Computed values

When an O atom (neighbours Ga at 1.92 Å (which has 3 O), Zn at 1.93 Å (3 O), Zn at 1.94 Å (4 O), Zn at 2.08 Å (4 O); 2.83 Å from the defect) at an O vacancy (charge 0; the missing O was bonded to 2 Ga and 1 Zn; nearest metals Ga at 1.5 Å, Ga at 1.6 Å, Zn at 1.9 Å, Zn at 3.1 Å and Ga at 3.7 Å) in low-density a-InGaZnO4 (ρ = 5.24 g/cm³) is calculated with r2SCAN ΔSCF (remark: not checked against measurements; a learned potential made the glass), the O 1s chemical shift in binding energy, referenced to the average of all O sites in the defect-free film is 0.91 eV.